[TASK] near-interfacial H_i defect in the SiO2-on-4H-SiC(1-100) structure, 2.0 Å into the 4H-SiC from interface 1, bonded to 1 C + 1 Si at charge +1, bonded to 1 C at charge -1 (remark: one site in one model; shallow levels aren't counted): stable charge state in the p-type limit (EF at the top of the 4H-SiC valence band) = 1 e, most stable charge state when EF lies at the CBM of 4H-SiC = -1 e